{"compound": "tetragonal AlInAs2 (100) [zincblende (110)]/tetragonal CuAlTe2 (110) interface", "method": "r2SCAN+rVV10 with dielectric-dependent hybrid r2SCAN band edges", "remark": "not checked against measurements", "valence offset (film less substrate) [eV]": -0.24, "conduction offset (film less substrate) [eV]": -0.88}
{"compound": "tetragonal AcOBr (001)/tetragonal InGaSb2 (001) [zincblende (100)] interface", "method": "r2SCAN+rVV10 with HSE06 band edges", "valence offset (film less substrate) [eV]": -3.21, "conduction offset (film less substrate) [eV]": 1.86}
{"compound": "cubic SrTe (100)/hexagonal MgTe (10-10) interface", "method": "r2SCAN+rVV10 with HSE06 band edges", "valence offset (film less substrate) [eV]": 0.26, "conduction offset (film less substrate) [eV]": -0.65}
{"compound": "P63/mmc Zr2N2S(0001) on P63/mmc WS2(0001)", "method": "r2SCAN+rVV10 with HSE06 band edges", "valence offset (film less substrate) [eV]": -0.23, "conduction offset (film less substrate) [eV]": -0.30}
{"compound": "tetragonal MgGeAs2 (110)/cubic Ge (110) interface", "method": "r2SCAN+rVV10 with dielectric-dependent hybrid r2SCAN band edges", "remark": "not checked against measurements", "valence offset (film less substrate) [eV]": -0.94, "conduction offset (film less substrate) [eV]": 0.13}
{"compound": "orthorhombic CaB2O4 (101)/orthorhombic BiF3 (010) interface", "method": "r2SCAN+rVV10 with HSE06 band edges", "valence offset (film less substrate) [eV]": 0.58}
{"compound": "cubic Ge (110)/tetragonal CdSnP2 (110) interface", "method": "r2SCAN+rVV10 with HSE06 band edges", "valence offset (film less substrate) [eV]": 0.80, "conduction offset (film less substrate) [eV]": 0.27}
{"compound": "hexagonal WSe2 (0001)/rhombohedral MoS2 (0001) interface", "method": "r2SCAN+rVV10 with HSE06 band edges", "valence offset (film less substrate) [eV]": 0.68, "conduction offset (film less substrate) [eV]": 0.69, "lab value": "the interface of WSe2 with MoS2: valence band offset = 0.83 eV (WSe2's edge is the higher, monolayer heterobilayer with finite twist angle, at K, micro-XPS with STM/STS), conduction band offset = 0.76 eV (in size, atomically thin van der Waals heterostructure, micro-beam XPS and STM/STS)"}